{"compound": "ordered Ta₁.₅Nb₁.₅Zn", "space_group": "R32", "system": "superlattice with a 1 + 1 repeat", "method": "PBEsol", "formation energy [eV/atom]": 0.05}
{"compound": "Ti₆AlSn", "space_group": "P6̄m2", "system": "superlattice with a 1 + 1 repeat", "method": "HSE06", "formation energy [eV/atom]": -0.30}